DFT results

| compound | symmetry | system | theory | remark | result |
|---|---|---|---|---|---|
| LaGaTeSe | Pm | - | BLYP | - | volume 31 Å³/atom |
| Ag1 Sr8(100) | I4/mmm | t_film = 13.7 Å | r2SCAN+rVV10+SOC | - | density of states within about 0.2 eV of the Fermi level 1.275 states/eV per atom |
| Ga2 Mn1 Ni3(10-10) | P-3m1 | t_film = 10.5 Å | hybrid DFT (HSE06) | doubtful: it includes the strain energy of another functional's geometry | surface energy 1.7 J/m2 |
| Na2 S2 Sr1 | P-3m1 | - | PBEsol+D3(BJ) | - | computed band gap 2.9 eV |
| Al3 Co1 Ni1 Rh1 | P3m1 | point defect In_Al (next to 6 Al, 3 Co, 2 Ni and 3 Rh), In doping level: 11.1% | PBEsol+DMFT | - | largest lasting moment of a d shell in the paramagnet 0.401 μB; largest instantaneous moment of a d shell 1.371 μB |
| ordered Cd0.2Zn0.8O | I-4m2 | point defect Cu_Cd, 1 in every 5 substituted | DFT (PBEsol) | - | net spin moment of the cell 1.074 μB; largest spin moment on one atom 0.560 μB |
| 4H-lead(II) iodide | - | point defect Bi_Pb, Bi doping level: 12.5% | rSCAN | doubtful: the moment doesn't fit the electron count, so bands are partly filled on this k-mesh | net spin moment of the cell 0.559 μB; largest spin moment on one atom 0.269 μB |
| La2 O2 Sn3 Y4 | I4/mmm | neutral point defect Y_Sn (8-fold site), calculated in a cell of 33 atoms | DFT (r2SCAN) | doubtful: the average over energy may be far from the value at the Fermi level itself, and can even change the other way | density of states within about 0.4 eV of the Fermi level 0.735 states/eV per atom |
| Au1 Ca4 N2 Sn1(110) | Amm2 | t_film = 4.3 Å | DFT (r2SCAN) | - | mean distance to the nearest neighbour 2.352 Å; distance between the film's outermost nuclei 2.860 Å; shortest distance between two atoms 1.244 Å |
| Co4 Fe1 Ga3 | P4/mmm | point defect Ni_Fe, 1 in every 4 substituted | DFT (PBEsol) | - | substitution energy 0.4 eV |
| ordered Cd0.75Hg0.25SnTe2 | C2/m | point defect In_Sn (site 1 of 2), 1 in every 8 substituted | TM | doubtful: it includes the strain energy of another functional's geometry | substitution energy -0.1 eV |
| ordered ZrS0.5Se1.5 | P-1 | - | DFT (LDA) | doubtful: it includes the strain energy of another functional's geometry | energy of formation -1.5 eV/atom |